crystal & symmetry & measured & functional & remark & formation energy [eV per atom] \\
\hline
Zn₃AsCl₂I & Pm & - & GGA-PBEsol & - & -0.70 \\
L21 AlRu₂Ta & - & - & r²SCAN & - & -0.83 \\
InBiSb₂Se₆ & Cm & - & r2SCAN+rVV10 & doubtful: it includes the strain energy of another functional's geometry & -0.42 \\
Sc3TlIn2Te6 & C2/m & - & LDA & - & -0.91 \\
Ga₄BP₅ & R3m & - & PET-OMAD-S (machine-learned potential) & - & -0.26 \\
Al₃Ta₂ & Fdd2 & Al3Ta2 (phase not stated): formation enthalpy = -94.6 kJ/mol (298 K, Knudsen effusion mass spectrometry) & MS2 & doubtful: it includes the strain energy of another functional's geometry & -0.19 \\
Zr₂PbBaO₆ & Imm2 & - & MS-B86bl & - & -2.80 \\
Ti2AgB2 & Cmmm & - & RPA@r2SCAN & - & -0.56 \\
MgMnPt2 & Pmmm & - & r²SCAN & - & -0.81 \\
Na₄KF₅ & R3̄m & - & PET-MAD-S 1.6 (machine-learned potential) & - & -2.95 \\
Mg4CdZnO6 & P-3m1 & - & WC & doubtful: it includes the strain energy of another functional's geometry & -2.43 \\
CoRbF₆ & R3̄m & - & SCAN+rVV10 & - & -2.08 \\
Sn₃S₄Se₂ & C2/m & - & r2SCAN+D3(BJ) & - & -0.54 \\
AlIn3O4F4 & P3m1 & - & r²SCAN & - & -2.41 \\
La₂S₂Te & Immm & - & MACE-MPA-0 (machine-learned potential) & - & -2.01 \\
In₄NSbPAs & Cm & - & MACE-MPA-0 (machine-learned potential) & - & -0.04 \\
Ca₄TeSF₄ & C2/m & - & r2SCAN+D3(BJ)-ATM & doubtful: it includes the strain energy of another functional's geometry & -3.35 \\
SrAgO2 & C2/m & - & GGA-PBEsol & - & -1.54 \\
In₃Sc₅N₈ & Immm & - & BEEF-vdW & doubtful: it includes the strain energy of another functional's geometry & -0.99 \\
PbGe₇ & I4̄2m & - & HSE & doubtful: it includes the strain energy of another functional's geometry & 0.10 \\
Cu₆Pt₅Co & P6̄2m & - & r²SCAN & doubtful & -0.11 \\
AgSrGe₃ & I4mm & - & r²SCAN & - & -0.28 \\
YBr₂Cl & P1 & - & HSE06+D3(BJ) & - & -2.42 \\
YSrBa₂ & Pmmm & - & TM & - & 0.21 \\